Computed values

K2LiInBr6 (P21/c, #14) was studied in r²SCAN+rVV10, where its calculated band gap equals 3.01 eV.
Within r2SCAN meta-GGA, Sc6Ru5Si (Cmmm, #65) is found to have a calculated band gap of 0.00 eV.
Within HSE06 hybrid DFT, Rb2CePa2Te6 (C2/m) is found to have a calculated band gap of 0.06 eV.
Within r2SCAN meta-GGA, MnBe2 (P63/mmc, #194) is found to have a calculated band gap of 0.00 eV.
Within HSE06 hybrid DFT, Cs3Pu2Br5Cl2 (I4/mmm, #139) is found to have a calculated band gap of 0.86 eV.
MgHf3Ir4 (R-3m, #166) was studied in r2SCAN meta-GGA, where its calculated band gap equals 0.00 eV.
Cs2GdHoSe4 (P-3m1, #164) was studied in HSE06 hybrid DFT (remark: 4f levels left out), where its calculated band gap equals 2.65 eV.
Within HSE06 hybrid DFT, UAsTe (I4/mmm, #139) is found to have a calculated band gap of 0.00 eV. When it is measured, the band gap is 0 eV (UGeTe type, metallic, no gap).
LaHCl2 (R3m, #160) was studied in HSE06 hybrid DFT, where its calculated band gap equals 5.63 eV.
CoFeRhO4 (P4122) was studied in HSE06 hybrid DFT, where its calculated band gap equals 2.57 eV.
KSrPtO3 (C2/m, #12) was studied in HSE06 hybrid DFT, where its calculated band gap equals 0.00 eV.
CoTi6N4 (Cmcm) was studied in HSE06 hybrid DFT, where its calculated band gap equals 0.00 eV.